{"formula": "ScSCl", "sg": "Pmmn", "case": "Sn substituting for Sc, 1 in 8", "xc": "MACE-MPA-0+D3(BJ) (machine-learned potential)", "substitution energy [eV]": 4.40}
{"formula": "CuIn4AlSe8", "sg": "P-42m", "case": "S substituting for Se (next to 1 Cu and 2 In), 1 in 16", "xc": "DFT-PBEsol", "substitution energy [eV]": -0.13}
{"formula": "tetragonal Cu5Rh4", "sg": "I4/mmm, #139", "case": "substitutional Al impurity at the Cu site (next to 4 Cu and 8 Rh), 1 of 15 replaced", "xc": "N12", "remark": "doubtful: it includes the strain energy of another functional's geometry", "substitution energy [eV]": -1.71}
{"formula": "rhombohedral BrHN2Sr4", "sg": "R-3m, #166", "case": "substitutional S impurity at the N site, 1 of 8 replaced", "xc": "optPBE-vdW", "remark": "doubtful: it includes the strain energy of another functional's geometry", "substitution energy [eV]": -1.24}
{"formula": "orthorhombic HgS", "sg": "Pmn21, #31", "case": "substitutional Ga impurity at the Hg site (4-fold site), 1 of 12 replaced", "xc": "vdW-DF2", "remark": "doubtful: it includes the strain energy of another functional's geometry", "substitution energy [eV]": -1.24}
{"formula": "orthorhombic AlCa2Pt3Si4", "sg": "C222, #21", "case": "substitutional Ir impurity at the Pt site (4-fold site), 1 of 9 replaced", "xc": "optB88-vdW", "remark": "doubtful: it includes the strain energy of another functional's geometry", "substitution energy [eV]": 0.54}
{"formula": "thortveitite-type O7Sc2Si2", "case": "substitutional Er impurity at the Sc site, 1 of 8 replaced", "xc": "DFT-PBEsol", "substitution energy [eV]": 0.35}
{"formula": "tetragonal C5HfNbTi3", "sg": "I4mm, #107", "case": "substitutional Y impurity at the Hf site, 1 of 5 replaced", "xc": "PET-MAD-S 1.6 (machine-learned potential)", "substitution energy [eV]": 2.66}
{"formula": "CoPt3", "sg": "Pm-3m", "case": "Cr substituting for Co, 1 in 8", "xc": "DFT-PBEsol", "substitution energy [eV]": -0.50}
{"formula": "In2GaP2As", "sg": "Cm", "case": "Sb substituting for P (site 2 of 4), 1 in 12", "xc": "vdW-DF-cx", "remark": "doubtful: it includes the strain energy of another functional's geometry", "substitution energy [eV]": 0.74}
{"formula": "InGa5As3Sb3", "sg": "P1", "case": "Zn substituting for Ga (site 4 of 5), 1 in 20", "xc": "r2SCAN+SOC", "remark": "doubtful: it includes the strain energy of another functional's geometry", "substitution energy [eV]": 0.40}
{"formula": "hexagonal NbSe2", "sg": "P63/mmc, #194", "case": "substitutional In impurity at the Nb site (site 2 of 2), 1 of 12 replaced", "xc": "r2SCAN+D3(BJ)", "substitution energy [eV]": 3.11}